Calculated properties

Q: What does r2SCAN+rVV10//rev-vdW-DF2 give for the reaction Rh(EtCp)(CO)* → Rh(EtCp)* + CO* on Rh(111) (remark: this method puts whole depositions too far uphill; the slab's lower magnetic state isn't used)?
A: The reaction energy relative to isolated adsorbed species, without coadsorbate interactions is -0.08 eV.

Q: What does optB88-vdW//rev-vdW-DF2 give for PF3* → PF2* + F* on Al/Rh-terminated RhAl(110) (remark: not checked against measurements)?
A: The reaction energy relative to isolated adsorbed species, without coadsorbate interactions is -0.23 eV.

Task: estimate the rev-vdW-DF2 result for CH3CH(ads) → CH3(ads) + CH(ads) on RhSi(011) with Si termination, MnP structure type, axes b < a < c (remark: not checked against measurements).
Answer: reaction energy relative to isolated adsorbed species, without coadsorbate interactions 0.36 eV

Task: estimate the RPBE//rev-vdW-DF2 result for the reaction Al(acac)(CH3)* → Al(acac)* + CH3* on Mo(321) (acac: acetylacetonate) (remark: this method puts whole depositions too far uphill).
Answer: reaction energy relative to isolated adsorbed species, without coadsorbate interactions -0.68 eV

Task: estimate the rev-vdW-DF2 result for splitting of chemisorbed SiHBr into adsorbed SiH and a bromine adatom on Si-terminated Mo3Si(110) (remark: not checked against measurements).
Answer: reaction energy relative to isolated adsorbed species, without coadsorbate interactions -0.09 eV

Q: What does r2SCAN+rVV10 give for the reaction RuO4 → RuO3* + O* at a full inhibitor layer of HCOOH (bound by HCOOH → CHO2* + ½ H2; 7.6 per nm²) on bare Ru(0001) slab (1.57 nm² of surface per supercell) (remark: not checked against measurements; other bonds change too)?
A: The reaction energy to the adsorbed products, relative to the separated reactants is -1.28 eV.

Task: estimate the r2SCAN on r2SCAN+rVV10 geometries result for the reaction Si-C + H2 → Si-H + H-C of one molecule with one Si-C bond in a-SiBCN (8 at.% H, Si28B24N54C8H10 supercell) (one representative site, d(Si–C) = 1.96 Å, attacked Si bound to 3 N + 1 C, leaving C to 1 B + 3 Si, ∠Si–C–X = 80°, 108°, 134°) (remark: the same calculation in r2SCAN+rVV10 missed its lab check on reaction energies; the glass is a bond-switching model; other bonds change too; this glass's gap and easiest reactions may be those of defects).
Answer: reaction energy ΔE referenced to the isolated molecule and the bare glass, negative if favorable 0.74 eV

Task: estimate the ωB97M-V//r2SCAN+rVV10 result for the reaction O-H* + Hf(NMe2)4 → O-Hf(NMe2)3* + HNMe2 (Hf(NMe2)4 = tetrakis(dimethylamido)hafnium) at a full inhibitor layer of trichloro(propyl)silane (bound by Si(nPr)Cl3 + H* → SiC3H7Cl2* + HCl; 2.5 per nm²), less one molecule per cell, on amorphous HfO2 surface with an OH density of 6.7 nm⁻² (1.19 nm² of surface per supercell) (remark: not checked against measurements; a surface atom is drawn up, over an unknown barrier; one patch of a glass that a learned potential made).
Answer: reaction energy to the adsorbed products, relative to the separated reactants -1.37 eV and reaction energy from the separated reactants to the separated products -0.47 eV

Task: estimate the HSE06-D3(BJ)//r2SCAN+rVV10 result for the etch step *GaF3 + HCl(g) → *GaF3-Cl + H (on 1 O) (HCl splitting its H-Cl bond) on fluorinated β-Ga2O3(010), with 2.9 terminal F and 8.7 bridging F per nm² (simulation box with 1.37 nm² in-plane area) (remark: not checked against measurements; other bonds change too; the product isn't quite the equation's; the surface is metastable, as it has a lower form).
Answer: E(product) − E(separated reactants) -0.95 eV

Task: estimate the RPBE//r2SCAN+rVV10 result for the reaction C4H10O3P* → C4H10O2P* + O* at a full inhibitor layer of butylphosphonic acid (bound by BuPO3H2 → PC4H10O3* + ½ H2; 5.4 per nm²) on bare Cu(111) slab (1.48 nm² of surface per supercell) (remark: r2SCAN+rVV10 missed its lab check on layers' densities and losses; other bonds change too; the products may lie far above their lowest places).
Answer: E_rxn, adsorbed final state 2.50 eV

Task: estimate the optB88-vdW//r2SCAN+rVV10 result for the reaction Ru(tmm)(CO)3 → Ru(tmm)(CO)2* + CO* (Ru(tmm)(CO)3 = tricarbonyl(trimethylenemethane)ruthenium) at a full inhibitor layer of HCOOH (bound by HCOOH → CHO2* + ½ H2; 5.6 per nm²) on clean TiN (100) facet (1.78 nm² of surface per supercell) (remark: not checked against measurements; a product has no bond to the surface, and might desorb).
Answer: reaction energy to the adsorbed products, relative to the separated reactants 1.08 eV

Task: estimate the rev-vdW-DF2 result for iodine abstraction by the Si-terminated CoSi2(111) surface (SiI3N(C(CH3)(NCH(CH3)2))(CH(CH3)2)* → SiI2N(C(CH3)(NCH(CH3)2))(CH(CH3)2)* + I*) (remark: not checked against measurements; a lower, chelated state may have been missed).
Answer: reaction energy relative to isolated adsorbed species, without coadsorbate interactions -2.24 eV

Q: What does optB88-vdW//r2SCAN+rVV10 give for the reaction Mo(NMe2)4 → C8H23MoN4* + H* (by C-H scission; Mo(NMe2)4 = tetrakis(dimethylamido)molybdenum) at a full inhibitor layer of acetylacetone (enol) (bound by Hacac → C5H7O2* + ½ H2; 2.7 per nm²), less one molecule per cell, on bare W(110) slab (1.48 nm² of surface per supercell) (remark: not checked against measurements)?
A: The reaction energy to the adsorbed products, relative to the separated reactants is -1.51 eV.

Q: What does rev-vdW-DF2 give for the reaction Si2H6* → 2 SiH3* on Sc/Si-terminated ScSi(010) (axes c < a < b) (remark: not checked against measurements)?
A: The reaction energy relative to isolated adsorbed species, without coadsorbate interactions is -0.21 eV.

Q: What does r2SCAN+rVV10//rev-vdW-DF2 give for the fragmentation of adsorbed Al(C2H5)(CH3) into Al(C2H5) and CH3 adspecies on Al-terminated Al3Ti(110) (remark: this method puts whole depositions too far uphill)?
A: The reaction energy relative to isolated adsorbed species, without coadsorbate interactions is 0.10 eV.

Q: What does optB88-vdW//rev-vdW-DF2 give for the reaction AlI4* → AlI3* + I* on Al/Sc-terminated Al3Sc(111) (remark: this method puts whole depositions too far uphill)?
A: The reaction energy relative to isolated adsorbed species, without coadsorbate interactions is -0.96 eV.

Task: estimate the rev-vdW-DF2 result for splitting of chemisorbed Nb(CH3)2Cl2 into adsorbed Nb(CH3)2Cl and a chlorine adatom on Si-terminated NbSi2(10-12) (remark: this method puts whole depositions too far uphill; the surface itself rearranges).
Answer: reaction energy relative to isolated adsorbed species, without coadsorbate interactions -0.37 eV

Task: estimate the r2SCAN+rVV10 result for the reaction Si-H + H2O → Si-OH + H2 of one molecule with one Si-H bond in amorphous Si46N32C26H28 (SiCN:H, [H] = 21 at.%) (lowest identified by screening such bonds) (remark: this method missed its lab check on reaction energies; the glass is a bond-switching model; this glass's gap and easiest reactions may be those of defects).
Answer: E(reacted glass) + E(gas-phase by-product) − E(pristine glass) − E(gas-phase reactant) -1.37 eV

Q: What does HSE06-D3(BJ)//r2SCAN+rVV10 give for the reaction O-H* + Hf(NMe2)4 → O-Hf(NMe2)3* + HNMe2 (Hf(NMe2)4 = tetrakis(dimethylamido)hafnium) at a full inhibitor layer of bis(dimethylamino)dimethylsilane (bound by SiMe2(NMe2)2 + H* → SiC4H12N* + C2H7N; 0.7 per nm²) on model SiOCH: methylated a-SiO2, 2.8 Si-CH3 nm⁻², 1.4 OH nm⁻² (1.45 nm² of surface per supercell) (remark: not checked against measurements; one patch of a glass that a learned potential made; the slab may have a lower form)?
A: The reaction energy to the adsorbed products, relative to the separated reactants is -1.65 eV and the reaction energy from the separated reactants to the separated products is -0.98 eV.

Task: estimate the RPBE//r2SCAN+rVV10 result for the reaction H* + H* → H2(g) (recombinative desorption) at the two atoms of one dimer (Si-H and Ge-H) on H-covered Si0.5Ge0.5(001)-2×1, coherently strained to Si (−2.0% in-plane strain) (slab model with a 2.36 nm² lateral cell) (remark: not checked against measurements; one random arrangement of the alloy; other bonds change too; the surface rearranged as it relaxed).
Answer: ΔE_rxn (separated products) 1.25 eV, reaction energy, final state = products on the surface before desorption 1.27 eV and desorption energy E_des (gaseous product) -0.02 eV

Task: estimate the rev-vdW-DF2 result for the reaction CH2OH* → HCHO* + H* on Si-terminated Mo5Si3(110) (remark: not checked against measurements).
Answer: reaction energy relative to isolated adsorbed species, without coadsorbate interactions -0.99 eV

Q: What does r2SCAN+rVV10//rev-vdW-DF2 give for the step in which adsorbed HCOOH and adsorbed F react to give adsorbed HCOO and adsorbed HF on Ir(211) (remark: not checked against measurements)?
A: The reaction energy relative to isolated adsorbed species, without coadsorbate interactions is -0.31 eV.

Task: estimate the r2SCAN+rVV10//rev-vdW-DF2 result for the elementary reaction MoO2* → MoO* + O* on Si-terminated MoSi2(112) (tetragonal phase) at a preadsorbed Si coverage of 16.9 nm⁻² (slab area 1.24 × 10⁻¹⁴ cm² per cell) (remark: this method puts whole depositions too far uphill; the surface itself rearranges; the layer rearranges into a lower form than its reference; the layer has a lower arrangement that the search missed).
Answer: reaction energy relative to isolated adsorbed species, without coadsorbate interactions -0.13 eV

Q: What does r2SCAN+rVV10 give for the reaction Si-H* + Ru(dmpd)2 → Si-Ru(dmpd)* + Hdmpd (with further changes of bonds; Ru(dmpd)2 = bis(2,4-dimethylpentadienyl)ruthenium) on Si(100)-(2×1), with one H on each dimer atom (1.18 nm² cell) (remark: not checked against measurements)?
A: The reaction energy to the adsorbed products, relative to the separated reactants is -0.55 eV.